Na2Cr2O7 (P-1): theory against experiment

Formation energy: calculated: r2SCAN meta-GGA -1.964 eV/atom | lab: -1979 kJ/mol, or -1.865 eV/atom (formation enthalpy, 298 K); -1978.6 kJ/mol, or -1.8643 eV/atom (formation enthalpy, 298 K)